We ran HSE06 on a Sn-for-Zn substitution (Sn(Zn)) in Ca5Zn2Al (Fmmm, #69) (site fraction 1/8) (remark: doubtful) and found that its substitution energy is -1.01 eV.
We ran PBEsol on HfZr3Mo2Si4 (Amm2, #38) and found that its volume is 16.6 Å³/atom.
When a neutral Ti-on-Ga antisite in Ti2Ru3Ga (P-3m1) (36-atom cell, from the pure elements) is calculated with PBEsol, the defect formation enthalpy ΔHf is -0.55 eV.
We ran mTASK on a Mg-for-Ag substitution (Mg(Ag)) in KAgSiF6 (P312, #149) (site fraction 1/6) and found that its total magnetization of the cell is 1 μ_B.
We ran r²SCAN+rVV10 on a (100)-oriented CsAlCl4 surface (Pnma, #62) (slab thickness = 17.5 Å) and found that its conduction band minimum below the vacuum level is 1.11 eV.
When a neutral H interstitial in Hf2Zr3Sb3 (P63/mcm) (32-atom cell) is calculated with PBEsol, the electronic density of states near the Fermi level (within about 0.4 eV) is 0.764 states/eV per atom.
We ran PBEsol on an Ag-for-Zn substitution (Ag(Zn)) (next to 4 Mn and 8 Zn) in MnAuZn6 (P4/mmm, #123) (with 8.33% silver) and found that its unit-cell edge length a is 3.953 Å, its lattice parameter c is 7.249 Å, its avg. dopant–NN distance (12 neighbors) is 2.709 Å and its relative change in volume per atom is 1.806 %.
We ran BEEF-vdW on a neutral vacant In site (Va(In)) (12-fold site) in SmCoIn5 (P4/mmm, #123) (28-atom supercell, referenced to the pure elements) (remark: not the ground state; doubtful: it includes the strain energy of another functional's geometry) and found that its defect formation enthalpy ΔHf is 0.99 eV.